Simulation summary

Q: What does HSE06 ΔSCF on r2SCAN geometries give for a Zn atom (neighbours O at 1.97, 2.05, 2.14 and 2.32 Å; H at 1.65 Å; nearest metal Zn at 2.70 Å; 1.65 Å from the defect) at interstitial H (charge -1; as H on metal; nearest metals Zn at 1.6 Å, Zn at 1.8 Å, Ga at 3.0 Å, Zn at 3.4 Å and Zn at 3.4 Å) in amorphous InGaZnO4 (cooled at 3 K/ps) (remark: not checked against measurements; a learned potential made the glass; usually not the lowest form at this charge; includes a lasting rearrangement of the glass; without the cell's charged background, about 0.2 eV higher per unit of positive charge)?
A: The core-level Zn 2p binding-energy shift (relative to its element's mean in the defect-free film) is 0.15 eV.

Task: estimate the r2SCAN ΔSCF result for a Zn atom (neighbours O at 1.94, 1.95, 1.98 and 1.99 Å; nearest metal Zn at 2.81 Å) in amorphous In-Ga-Zn oxide (In:Ga:Zn = 1:1:4) (defect-free, quenched sample 3) (remark: not checked against measurements; a learned potential made the glass).
Answer: core-level Zn 2p binding-energy shift (relative to its element's mean in the defect-free film) -0.06 eV